| compound | space group | functional | remark | magnetic moment [μ_B/atom] |
|---|---|---|---|---|
| Ba3Fe3NbSi2O14 | P321 | r2SCAN+U | the magnetic order is undecided | 0.22 |